Computed values

According to PW91, rock-salt hafnium carbide (Fm-3m, #225) has a mean density of states in a window of roughly ±0.4 eV centred on EF of 0.147 states/eV per atom.